* single Bi atom adsorbed at an A-type, square-microfaceted step of Ag(111): transition-state theory on r2SCAN+rVV10 (remark: this method missed its lab check on barriers) rate constant k(25 °C) per path for descent of the step by hopping 34 s⁻¹, rate constant k(100 °C) per path for descent of the step by hopping 4300 s⁻¹, rate constant k(250 °C) per path for descent of the step by hopping 1.1e+06 s⁻¹, rate constant k(400 °C) per path for descent of the step by hopping 2.4e+07 s⁻¹
* single Ru atom adsorbed at an A-type, square-microfaceted step of Os(0001): transition-state theory on PBEsol with r2SCAN+rVV10's prefactor (remark: the same calculation in r2SCAN+rVV10 missed its lab check on barriers) rate constant k(25 °C) per path for descent of the step by hopping 2.8e-05 s⁻¹, rate constant k(100 °C) per path for descent of the step by hopping 0.080 s⁻¹, rate constant k(250 °C) per path for descent of the step by hopping 700 s⁻¹, rate constant k(400 °C) per path for descent of the step by hopping 110000 s⁻¹
* lone Ta adatom on stepped Ru(0001) at the B step (triangular microfacet): transition-state theory on PBEsol (remark: the same calculation in r2SCAN+rVV10 missed its lab check on barriers; the prefactor is assumed, and may be tenfold off) rate constant k(25 °C) per path for descent of the step by hopping 0.41 s⁻¹, rate constant k(100 °C) per path for descent of the step by hopping 150 s⁻¹, rate constant k(250 °C) per path for descent of the step by hopping 120000 s⁻¹, rate constant k(400 °C) per path for descent of the step by hopping 5e+06 s⁻¹
* a single Zr adatom at a close-packed step of Ni(100): transition-state theory on RPBE (remark: the same calculation in r2SCAN+rVV10 missed its lab check on barriers; the adatom is metastable, as it's lower once it enters or rearranges the surface) rate constant k(25 °C) per path for descent of the step by hopping 5.9e-10 s⁻¹, rate constant k(100 °C) per path for descent of the step by hopping 1.2e-05 s⁻¹, rate constant k(250 °C) per path for descent of the step by hopping 1.0 s⁻¹, rate constant k(400 °C) per path for descent of the step by hopping 560 s⁻¹